Computed values

DFT-r2SCAN run on chalcopyrite cadmium silicon arsenide in I-42d finished: hole effective mass mh* harmonically averaged over directions = 0.161 m₀, highest zone-center phonon frequency of the computed cell = 385.2 1/cm
SOGGA run on TiNb2Co8Al in Fmm2 (remark: doubtful: it includes the strain energy of another functional's geometry) finished: E_form = -0.29 eV per atom